r2SCAN ΔSCF on r2SCAN+rVV10 geometries gives an O atom (in C6H14O3V; bonded to V) of the adsorbed product of the step O-H* + VO(OiPr)3 → O-VO(OiPr)2* + iPrOH on hydroxylated (-111) face of monoclinic-phase HfO2 bearing 2.3 terminal and 2.3 bridging OH groups per square nanometer (adsorbate coverage of 0.76 per nm²) (remark: its lab check passed, but had no case like this; the product may have lower forms) an O 1s BE (vs. E_vac of the adsorbate-free surface, one-point calibration to experiment) of 535.61 eV, a XPS chemical shift of O 1s from the substrate component of 0.40 eV, an initial-state contribution to the O 1s core-level shift relative to the substrate peak of 0.62 eV and a core-hole screening contribution to the O 1s BE shift relative to the substrate signal of -0.22 eV.